Computed values

We ran DFT-PBEsol on K3ScBr6 (space group C2/m) (remark: doubtful) and found that its directionally averaged hole effective mass (harmonic mean) is 5.401 m_0. We ran LAK on SnSiO4 (space group C2221, no. 20) (remark: doubtful) and found that its directionally averaged hole effective mass (harmonic mean) is 3.975 m_0. We ran DFT-r2SCAN on SrCa2S3 (space group P-3m1) and found that its directionally averaged hole effective mass (harmonic mean) is 0.537 m_0. When MgZn4Se2Te3 (space group R3m, no. 160) is calculated with rev-vdW-DF2, the directionally averaged hole effective mass (harmonic mean) is 0.223 m_0. When RbMgAuSe2 (space group P2/c, no. 13) is calculated with DFT-r2SCAN (remark: doubtful), the directionally averaged hole effective mass (harmonic mean) is 0.600 m_0. We ran DFT-r2SCAN on Sr2CaO3 (space group P-3m1, no. 164) and found that its directionally averaged hole effective mass (harmonic mean) is 0.884 m_0, its Voigt–Reuss–Hill shear modulus is 64.88 GPa, its E_Hill is 160.1 GPa, its C11 is 181.8 GPa and its C12 is 57.40 GPa. We ran optB88-vdW on Cs3KAu2As2 (space group Pm, no. 6) and found that its directionally averaged hole effective mass (harmonic mean) is 1.580 m_0. When Ba2Sr2AsSbCl2 (space group P2/m, no. 10) is calculated with r2SCAN+D3(BJ)-ATM, the directionally averaged hole effective mass (harmonic mean) is 0.671 m_0. We ran DFT-r2SCAN on sodium indium tungstate (space group P-3m1, no. 164) and found that its directionally averaged hole effective mass (harmonic mean) is 2.700 m_0. When MgSc2GeN4 (space group I-42m, no. 121) is calculated with DFT-r2SCAN, the directionally averaged hole effective mass (harmonic mean) is 3.834 m_0. When Sr4SnS5 (space group I4/mmm) is calculated with DFT-r2SCAN, the directionally averaged hole effective mass (harmonic mean) is 0.169 m_0. When Cd3Hg3Se2S4 (space group Cm) is calculated with MS1, the directionally averaged hole effective mass (harmonic mean) is 0.143 m_0.